Calculated properties

Q: What does r2SCAN give for Sc2Ni3Cu (space group P63/mmc)?
A: The worst-axis resistivity scaling figure of merit ρ0 × λ is 23.7 ×10⁻¹⁶ Ω m².